When Al5Au3Mg (Imm2) is calculated with r²SCAN, Reuss's bound at 300 K, the bulk modulus (Reuss bound) at 300 K calculated with r²SCAN is 100.2 GPa.

When HfTiWAu (P4/nmm) is calculated with r²SCAN, Reuss's bound at 300 K, the bulk modulus (Reuss bound) at 300 K calculated with r²SCAN is 161.1 GPa.